Computed values

interstitial H near the interface of orthorhombic Hf0.5Zr0.5O2(100) on amorphous Al2O3, 0.1 Å into the amorphous Al2O3 from interface 1, bonded to 1 O at charge +1, bonded to 2 Al at charge -1
functional: HSE
remark: one site in one model; shallow levels aren't counted; its depth differs with its charge
favoured charge state with the Fermi level at the valence band edge of orthorhombic Hf0.5Zr0.5O2: 1 e
equilibrium defect charge state for EF at the orthorhombic Hf0.5Zr0.5O2 CBM: -1 e